Computed values

We ran rev-vdW-DF2 on the reaction MoO2(acac)2* + O* → MoO2(CH3C(O)CC(CH3)O)(acac)* + OH* on Mo(110) (acac: acetylacetonate) (remark: this method missed its lab check) and found that its activation barrier from the separately adsorbed reactants is 1.11 eV.
When an O atom (of a hydroxyl; neighbours In at 2.13 Å (which has 6 O), In at 2.27 Å (6 O), In at 2.30 Å (6 O); H at 1.003 Å; 1.0 Å from the defect) at interstitial H (charge +1; as a hydroxyl; nearest metals In at 2.5 Å, In at 2.7 Å, In at 2.7 Å, In at 2.9 Å and In at 3.0 Å) in amorphous In-Ga-O with In:Ga = 3:1 (spectrum broadened by 1 eV, photon energies calibrated using the experimental ZnO peak) is calculated with r2SCAN with a full core hole (remark: such values missed their lab check; a learned potential made the glass; includes a lasting rearrangement of the glass), the onset of the O K-edge absorption (where the cross-section reaches 0.25 Mb) is 533.51 eV, the centroid of the O K-edge absorption (over 528 to 548 eV) is 539.15 eV, the peak energy of the O K-edge absorption (1st of 2 peaks) is 535.3 eV and the peak energy of the O K-edge absorption (2nd of 2 peaks) is 539.5 eV.
When the reaction IiPr → C9H15N2* + H* (by C-H scission, on the surface's metal atoms; IiPr = 1,3-diisopropylimidazol-2-ylidene) on bare TiN(100) (1.16 nm² cell, gas at 10 Pa) is calculated with transition-state theory on optB88-vdW//r2SCAN+rVV10 (remark: r2SCAN+rVV10 missed its lab check on sticking probabilities; assumes that the H is carried off; crowded by its periodic images), the log10 of the net rate per site in s⁻¹, ignoring competing reactions (150 °C) is -6.3, the log10 of the net rate per site in s⁻¹, ignoring competing reactions (250 °C) is -2.8, the log10 of the net rate per site in s⁻¹, ignoring competing reactions (350 °C) is -0.6 and the log10 of the net rate per site in s⁻¹, ignoring competing reactions (450 °C) is -0.4.
We ran transition-state theory on r2SCAN-D4//PBE0-D3(BJ) on the gas-phase reaction RuI3 + NH3 → RuI2(NH2) + HI (remark: not checked against measurements; the saddle lies below the separated products; the products need a change of spin; the barrier from the reactants' complex may be much higher) and found that its log10 of the rate per molecule in s⁻¹ under 100 Pa of the co-reactant (200 °C) is -5.8, its log10 of the rate per molecule in s⁻¹ under 100 Pa of the co-reactant (300 °C) is -4.2 and its log10 of the rate per molecule in s⁻¹ under 100 Pa of the co-reactant (400 °C) is -3.1.